Calculated properties

r2SCAN-D4/SMD//B3LYP-D4 predicts that the aqueous cleavage of the Ge-O bond of Ge(OH)-OGeOH (a cluster model of GeO) by H3PO4 (3 further explicit waters, etchant at 1 mol/L, associative path) (remark: this method missed its lab check; counts from a minimum that may not be reached; rough, as its top isn't a saddle) has a Gibbs energy barrier at 25 °C (largest rise from the reactants or any minimum reached first, even off the path) of 33.2 kJ/mol and a log10 of the Eyring rate per bond in s⁻¹ (25 °C, 1 mol/L of etchant) of 7.0.

LC-ωPBE-D3(BJ)/SMD//B3LYP-D4 gives silicon–fluorine bond scission in Si(OH)₃-F on reaction with OH⁻ under aqueous conditions (no additional explicit waters, 1 M etchant, associative pathway) (remark: this method missed its lab check; with so few waters the barrier may be far off) a Gibbs energy barrier at 25 °C (largest rise from the reactants or any minimum reached first) of 60.0 kJ/mol and a log10 of the Eyring rate per bond in s⁻¹ (25 °C, 1 mol/L of etchant) of 2.3.

LC-ωPBE-D3(BJ)/SMD//B3LYP-D4 gives H₃PO₄-assisted hydrolysis of the Si–O bond in the SiO₂ cluster model SiF₃-OSi(OH)F₂ in aqueous solution (with 3 extra explicit water molecules and 1 M etchant, via an associative route) (remark: this method missed its lab check; a lower path may exist) a Gibbs energy barrier at 25 °C (largest rise from the reactants or any minimum reached first, even off the path) of 55.4 kJ/mol and a log10 of the Eyring rate per bond in s⁻¹ (25 °C, 1 mol/L of etchant) of 3.1.

LC-ωPBE-D3(BJ)/SMD//B3LYP-D4 predicts that the reaction in which the OH⁻ anion, accompanied by the N(CH₃)₄⁺ cation, splits the Si–O bond of Si(OSiH₃)(CH₃)₂–OSiH₃ (a cluster model of a low-permittivity organosilicate) in water (reactants plus 3 explicit H2O, preformed etchant complex conc. 1 M, associative mechanism) (remark: this method missed its lab check) has a Gibbs energy barrier at 25 °C (largest rise from the reactants or any minimum reached first) of 63.6 kJ/mol and a log10 of the Eyring rate per bond in s⁻¹ (25 °C, 1 mol/L of preassociated etchant) of 1.6.

PBE0-D3(BJ)/SMD//B3LYP-D4 gives the cleavage of the Zn–O bond of the Zn(OH)(H₂O)₂–OIn(OH)₂(H₂O) cluster by HF in aqueous solution (model of In, Ga, Zn or Sn oxide, e.g. IGZO or ITO) (3 extra explicit H2O, [etchant] = 1 M, incoming ligand coordinates to the metal first) (remark: this method missed its lab check; the metal has fewer neighbors than in many solids, so may react far more easily than its film; the metal may hold too few waters; ωB97M-V's barriers on metals are below measured ones; forms with a further bridge, which can be much lower, were left out) a Gibbs energy barrier at 25 °C (largest rise from the reactants or any minimum reached first) of 40.9 kJ/mol and a log10 of the Eyring rate per bond in s⁻¹ (25 °C, 1 mol/L of etchant) of 5.6.

LC-ωPBE-D3(BJ)/SMD//B3LYP-D4 gives aqueous peracetic acid oxidizing the Si-Si bond of the SiGe model cluster Si(OH)₃-Si(GeH₃)₃ (stepwise oxidation mechanism, 3 additional explicit waters, etchant concentration 1 mol/L) (remark: this method missed its lab check) a Gibbs energy barrier at 25 °C (largest rise from the reactants or any minimum reached first) of 86.1 kJ/mol and a log10 of the Eyring rate per bond in s⁻¹ (25 °C, 1 mol/L of etchant) of -2.3.

r2SCAN-D4/SMD//B3LYP-D4 predicts that the aqueous cleavage of the Si-O bond of Si(OH)-O at a corner of the cube Si8O12, whose other corners bear H (a cluster model of SiO2) by water (helped by H3PO4) (3 further explicit waters, etchant at 1 mol/L, associative path) (remark: this method missed its lab check) has a Gibbs energy barrier at 25 °C (largest rise from the reactants or any minimum reached first) of 84.7 kJ/mol and a log10 of the Eyring rate per bond in s⁻¹ (25 °C, 1 mol/L of etchant) of -2.0.

ωB97M-V/C-PCM//B3LYP-D4 predicts that bond-breaking attack by two HF on the Si–C bond of the low-k SiOCH model cluster Si(OH)₂F–CH₃ in water (microsolvated by 3 additional H2O, c(preassociated etchant) = 1 mol/L, competing associative path, not the lowest path found) (remark: this method missed its lab check) has a Gibbs energy barrier at 25 °C (largest rise from the reactants or any minimum reached first) of 158.9 kJ/mol.

DLPNO-CCSD(T)/CBS//B3LYP-D4 plus ωB97M-V/SMD solvation gives the aqueous cleavage of the Si-Si bond of Si(OH)3-SiH2F (a cluster model of silicon) by F⁻ (3 further explicit waters, etchant at 1 mol/L, an alternative to the lowest path found, associative path) (remark: this method missed its lab check) a Gibbs energy barrier at 25 °C (largest rise from the reactants or any minimum reached first) of 56.6 kJ/mol.

LC-ωPBE-D3(BJ)/SMD//B3LYP-D4 gives the aqueous cleavage of the Ti-N bond of Ti(OOH)(OH)2-NHTi(OH)3 (a cluster model of titanium nitride in peroxide) by HO2⁻ (keeping its O-O bond) (3 further explicit waters, etchant at 1 mol/L, an alternative to the lowest path found, a path on which the metal first binds the new group) (remark: this method missed its lab check; the metal has fewer neighbors than in many solids, so may react far more easily than its film; the metal may hold too few waters; ωB97M-V's barriers on metals are below measured ones; forms with a further bridge, which can be much lower, were left out) a Gibbs energy barrier at 25 °C (largest rise from the reactants or any minimum reached first) of 47.3 kJ/mol.

PBE0-D3(BJ)/SMD//B3LYP-D4 gives the reaction Si(SiH₃)(OH)₂-SiH₃ + H2O (Si-Si cleavage, aqueous, Si cluster model) (microsolvated by 6 additional waters, in pure water, associative channel) (remark: this method missed its lab check) a Gibbs energy barrier at 25 °C (largest rise from the reactants or any minimum reached first) of 75.6 kJ/mol and a log10 of the Eyring rate per bond in s⁻¹ (25 °C, in pure water) of -0.5.

ωB97M-V/SMD//B3LYP-D4 gives the aqueous cleavage of the Ge-Ge bond of GeH-Ge at a corner of a ten-atom cage cut from germanium and capped with H, as on a (111) face (a cluster model of germanium) by HF (with 3 extra explicit water molecules and 1 M etchant, via a direct route with no adduct, other than the lowest route identified) (remark: this method missed its lab check; rough, as a constrained structure stands in for a saddle; ωB97M-V's barriers for Ge and SiGe are far above those from measured etch rates) a Gibbs energy barrier at 25 °C (largest rise from the reactants or any minimum reached first) of 180.1 kJ/mol.

ωB97M-V/SMD//B3LYP-D4 predicts that the aqueous cleavage of the Ge-Si bond of GeH2-Si on an edge of a ten-atom cage cut from silicon and capped with H, as on a (100) face, with Si elsewhere (a cluster model of SiGe) by F⁻ (with 3 extra explicit water molecules and 1 M etchant, via a direct route with no adduct, other than the lowest route identified) (remark: this method missed its lab check; rough, as a constrained structure stands in for a saddle; ωB97M-V's barriers for Ge and SiGe are far above those from measured etch rates) has a Gibbs energy barrier at 25 °C (largest rise from the reactants or any minimum reached first) of 156.7 kJ/mol.

PBE0-D3(BJ)/SMD//B3LYP-D4 gives the cleavage of the Si–O bond by HF in water for the Si(OH)F₂-OSiH₃ cluster model of SiO₂ (with 4 extra explicit water molecules and 1 M etchant, via an associative route) (remark: this method missed its lab check) a Gibbs energy barrier at 25 °C (largest rise from the reactants or any minimum reached first) of 41.6 kJ/mol and a log10 of the Eyring rate per bond in s⁻¹ (25 °C, 1 mol/L of etchant) of 5.5.

ωB97M-V/SMD//B3LYP-D4 predicts that Si-O scission by OH⁻(aq) in SiF₃-OHf(OH)₃ (Hf silicate cluster) (3 additional explicit waters, etchant concentration 1 mol/L, associative mechanism, alternative to the lowest-energy path located) (remark: this method missed its lab check; the metal has fewer neighbors than in many solids, so may react far more easily than its film; the metal may hold too few waters; forms with a further bridge, which can be much lower, were left out) has a Gibbs energy barrier at 25 °C (largest rise from the reactants or any minimum reached first) of 61.7 kJ/mol.

r2SCAN-D4/SMD//B3LYP-D4 predicts that edge Si-H bond cleavage of Si(OH)-H by NH₂O⁻ in water, on a ten-atom Si cage terminated with H like a (100) face (silicon cluster model) (with 3 extra explicit water molecules and 1 M etchant, via an associative route) (remark: this method missed its lab check) has a Gibbs energy barrier at 25 °C (largest rise from the reactants or any minimum reached first) of 47.7 kJ/mol and a log10 of the Eyring rate per bond in s⁻¹ (25 °C, 1 mol/L of etchant) of 4.4.

r2SCAN-D4/SMD//B3LYP-D4 gives the edge-site SiH(OH)-Si bond of a Si10 cluster model of H-terminated Si(100), oxidized in water by a CH3CO3H + HF mixture (+3 explicit H2O, [etchant] = 1 mol/L, preassociated, alternative to the lowest path, stepwise oxidation) (remark: this method missed its lab check) a Gibbs energy barrier at 25 °C (largest rise from the reactants or any minimum reached first) of 53.4 kJ/mol.

LC-ωPBE-D3(BJ)/SMD//B3LYP-D4 gives F⁻ attack on a Zr(OH)₃-OZr(OH)₃ cluster representing ZrO₂ with Zr–O bond rupture in aqueous medium (2 extra explicit H2O, [etchant] = 1 M, incoming ligand coordinates to the metal first) (remark: this method missed its lab check; the metal has fewer neighbors than in many solids, so may react far more easily than its film; the metal may hold too few waters; ωB97M-V's barriers on metals are below measured ones; forms with a further bridge, which can be much lower, were left out) a Gibbs energy barrier at 25 °C (largest rise from the reactants or any minimum reached first) of 52.9 kJ/mol and a log10 of the Eyring rate per bond in s⁻¹ (25 °C, 1 mol/L of etchant) of 3.5.

ωB97M-V/SMD//B3LYP-D4 gives the reaction in which H₂O₂ in water oxidizes the germanium–silicon bond of the SiGe model cluster GeH₂(SiH₃)-SiH₃ (1 further explicit water, etchant at 1 mol/L, an alternative to the lowest path found, one-step oxidation) (remark: this method missed its lab check; ωB97M-V's barriers for Ge and SiGe are far above those from measured etch rates) a Gibbs energy barrier at 25 °C (largest rise from the reactants or any minimum reached first) of 141.5 kJ/mol.

ωB97M-V/SMD//B3LYP-D4 predicts that F⁻-assisted Ge–Si bond oxidation by H₂O₂ in water for the GeH(SiH₃)₂-SiH₃ cluster model of SiGe (3 further explicit waters, etchant at 1 mol/L, its parts already together, a second alternative to the lowest path found, multistep oxidation) (remark: this method missed its lab check; ωB97M-V's barriers for Ge and SiGe are far above those from measured etch rates) has a Gibbs energy barrier at 25 °C (largest rise from the reactants or any minimum reached first) of 94.2 kJ/mol.

ωB97M-V/SMD//B3LYP-D4 gives the Si–N bond-breaking reaction of water, assisted by H₃PO₄, with the SiH-NH corner unit of a silicon nitride model cage (Si₄(NH)₆, remaining corners bearing H) in aqueous medium (3 additional explicit waters, etchant concentration 1 mol/L, associative mechanism, alternative to the lowest-energy path located) (remark: this method missed its lab check; ωB97M-V's Si-N barriers are far below those from measured etch rates) a Gibbs energy barrier at 25 °C (largest rise from the reactants or any minimum reached first) of 19.7 kJ/mol.

PBE0-D3(BJ)/SMD//B3LYP-D4 predicts that H₂O₂-mediated oxidation of the silicon model compound Si(SiH₃)₃–H at the Si–H bond in aqueous solution (1 further explicit water, etchant at 1 mol/L, an alternative to the lowest path found, one-step oxidation) (remark: this method missed its lab check; a closed shell was kept, though an open one is lower) has a Gibbs energy barrier at 25 °C (largest rise from the reactants or any minimum reached first) of 142.6 kJ/mol.

PBE0-D3(BJ)/SMD//B3LYP-D4 gives the aqueous cleavage of the Si-H bond of SiH(NH2)2-H (a cluster model of hydrogen-rich nitride or polysilazane) by water (microsolvated by 3 additional waters, in pure water, associative channel, not the lowest located) (remark: this method missed its lab check) a Gibbs energy barrier at 25 °C (largest rise from the reactants or any minimum reached first) of 77.0 kJ/mol.

ωB97M-V/C-PCM//B3LYP-D4 gives H₃PO₄-assisted hydrolysis of the Ge–Si bond in the SiGe cluster model GeH₂(OH)-SiH₃ in aqueous solution (with 3 extra explicit water molecules and 1 M etchant, via a direct route with no adduct, other than the lowest route identified) (remark: this method missed its lab check; ωB97M-V's barriers for Ge and SiGe are far above those from measured etch rates) a Gibbs energy barrier at 25 °C (largest rise from the reactants or any minimum reached first) of 194.7 kJ/mol.